DFT results

1. (11-20) Au$_{3}$AgZn$_{4}$ surface [R-3m], slab thickness = 6.6 Å: MACE-MPA-0 (machine-learned potential) surface energy 0.65 J/m²
2. (0001) CoPt$_{2}$Al$_{4}$ surface [R-3m], slab thickness = 13.5 Å: r²SCAN+rVV10 (remark: doubtful: it includes the strain energy of another functional's geometry) surface energy 1.71 J/m²
3. Y2NiZn [Fm-3m], (110) surface, 4.8 Å film: PBEsol surface energy 1.10 J/m²
4. (11-20) Ta$_{2}$NbVN$_{4}$ surface [P-6m2], slab thickness = 4.3 Å: r²SCAN+rVV10 (remark: doubtful: it includes the strain energy of another functional's geometry) surface energy 3.61 J/m²
5. HfCrN [P4/nmm], (100) surface, 4.6 Å film: PBEsol+SOC (remark: doubtful) surface energy 3.21 J/m²
6. (10-10) Fe$_{2}$Co surface [P-3m1], slab thickness = 10.3 Å: MACE-MPA-0 (machine-learned potential) surface energy 2.72 J/m²
7. (10-10) Pd$_{2}$Bi surface [P-62m], slab thickness = 6.7 Å: HSE06 (remark: doubtful: it includes the strain energy of another functional's geometry) surface energy 0.86 J/m²
8. (10-10) TiNb$_{2}$Ru$_{3}$ surface [P-3m1], slab thickness = 3.8 Å: vdW-DF3-opt2 (remark: doubtful: it includes the strain energy of another functional's geometry) surface energy 2.67 J/m²